hydroxylated bixbyite Y2O3(111), with 3.1 bridging OH per nm², surface Y atom (bonded to 5 O, and to S of the adsorbate; 1.5 Å below the adsorbate-free surface's top heavy atom; one of 3 alike) beside the adsorbed product of the step OH* + EtSH → SEt* + H2O, coverage 0.52 per nm²
functional: r2SCAN ΔSCF on r2SCAN+rVV10 geometries
remark: its lab check passed, but had no case like this; its calibration, in a metal, may not carry over; the product may have lower forms; less sure for a transition metal in a compound
Y 3d5/2 XPS peak position on a binding-energy scale zeroed at the adsorbate-free surface's vacuum level and calibrated with one measured line: 160.16 eV